Ru(0001), with a quarter layer of O in hcp hollows (2×2), recoil ejection of O from the surface, outermost O atom with 3 O-Ru bonds to the surface, 6.322 eV recoil along the outward surface normal, 1.01 nm² cell, 0 K, single trajectory; r2SCAN molecular dynamics; maximum restoring force on the O atom 4.71 eV/Å; upward shift of the oxygen atom where the force is largest 0.89 Å; outgoing angle θ_out measured from the normal as the O gets clear of the surface 2 degrees; in-plane kinetic energy of O on leaving the surface 0.00 eV; instantaneous kinetic energy of the substrate atoms as the O breaks clear 0.17 eV; maximum atomic displacement in the slab as the O atom clears the surface 0.14 Å
CF2 on alpha-cristobalite SiO2(101) bearing 4.9 surface OCH3 groups per nm², coverage 0.61 per nm², reacted: C2H3F2 (with CH3 from the surface, on O); rev-vdW-DF2//r2SCAN+rVV10 (remark: not checked against measurements; other products may be lower); ΔE_ads, reactive, from the gas phase (exothermic < 0) -3.49 eV
BaTiO3/CaTiO3 superlattice (perovskite structure, (111) orientation), repeating sequence of 3 then 1 cation planes, unstressed cell; PBEsol (remark: not checked against measurements); energy with respect to 0.75 BaTiO3 + 0.25 CaTiO3 in their perovskite phases 109.5 meV per formula unit
baddeleyite (zirconium dioxide), (N_O–La_Zr) defect complex, charge +3, spin 1/2, on the O site with 3 Zr at a mean 2.09 Å, about C1 symmetry, nucleus: Zr with 7 O at 2.04 to 2.44 Å, 3.41 Å from the atom with the most spin; PBEsol on HSE06 geometries (remark: the isotropic part lacks core polarization); ⁹¹Zr anisotropic hyperfine coupling constant b (A∥ = a + 2b) -1.93 MHz
gaseous Se(NMe2)(OH), name: (dimethylamido)(hydroxo)selenium; G0W0@ωB97X-D3(BJ)//ωB97X-D3(BJ); ionisation energy of occupied level 7, counted from the highest, degenerate levels grouped 14.3 eV; ionisation energy of occupied level 8, counted from the highest, degenerate levels grouped 15.5 eV; ionisation energy of occupied level 9, counted from the highest, degenerate levels grouped 15.7 eV; ionisation energy of occupied level 10, counted from the highest, degenerate levels grouped 16.0 eV; ionisation energy of occupied level 11, counted from the highest, degenerate levels grouped 16.9 eV; ionisation energy of occupied level 12, counted from the highest, degenerate levels grouped 19.7 eV
gallium zinc oxide (amorphous, 1 Ga per 5 Zn), O atom (bonded to 4 Zn; 3.09 Å from the defect) at an O vacancy (charge 0; the missing O was bonded to 4 Zn; nearest metals Zn at 1.6 Å, Zn at 1.7 Å, Zn at 1.7 Å, Zn at 2.0 Å and Zn at 3.1 Å); r2SCAN (remark: such values missed their lab check; a learned potential made the glass); NQCC C_Q for ¹⁷O 1.67 MHz; EFG tensor asymmetry 0.81
rutile tin dioxide, Fe_i defect, q = +2, 4 unpaired spins; HSE06; d_Fe–O (2 nearest O) 1.91 Å; Fe–O bond-stretching stiffness for each of the 2 O atoms closest to Fe 12.3 eV/Å²; Fe–O distance (3rd to 6th nearest O atoms) 2.21 Å; Fe–O bond-stretching force constant k (3rd–6th closest O atoms) 2.0 eV/Å²
InGaZnO4 (space group R3m) with 4% Sn substitution on the Zn sublattice (4.9×10²⁰ cm⁻³), Ga and Zn on separate crystal planes, periodically arranged neutral dopants, cell fixed to the undoped r2SCAN one, spin-orbit interaction omitted; TASK on r2SCAN geometries (remark: not checked against measurements); free-electron count per dopant 2
excess P atom in non-crystalline Ru46W28N26, largest interstitial voids as initial sites, relaxed, arithmetic mean over sites; PBEsol on r2SCAN geometries (remark: the same calculation in r2SCAN missed its lab check; a learned potential made the glass; the glass settled further at some sites; single hops understate the barrier to diffusion); lowest single-hop migration barrier 0.89 eV; transition-state solution energy for the easiest hop, relative to bulk phosphorus 0.01 eV
gas-phase addition Nb((CH3)3CN)(N(CH3)2)3 + BH3 → NbH(BH2NC(CH3)3)(N(CH3)2)3; ωB97X-D3(BJ); Hirshfeld atomic charge on niobium in reactant 1 0.78 e; d(B–H) of the reacting bond in the second reactant 1.20 Å; B–H Mayer bond order in the second reactant (reacting bond) 0.98; Hirshfeld partial charge on the B atom of the second reactant 0.18 e
bare (0001) surface of hexagonal La2O3, reaction LaCl3(NH3)* + NH3(g) → LaCl3(NH3)2* at a top La atom (originally bonded to 6 O), simulation cell with a 1.20 nm² cross-section parallel to the surface; ωB97M-V//r2SCAN+rVV10 (remark: not checked against measurements; a state may be metastable); reaction energy ΔE for taking up the ligand -0.50 eV
[Zr(C4H5NO4)(OH)2(H2O)2](aq), distorted pentagonal bipyramidal, singlet, ligand bound by 1 amine N and 2 carboxyl O; ligand, in any protonation state: L-aspartate; B3LYP-D4/C-PCM with no outer waters; shortest zirconium–carboxyl oxygen bond length 2.138 Å; largest distance from Zr to a coordinated carboxyl O atom 2.197 Å; Zr-N(amino) bond length 2.384 Å; shortest bond distance r(Zr–OH) 1.997 Å; Zr–OH bond length (max) 2.034 Å; shortest bond distance between zirconium and an aqua ligand 2.311 Å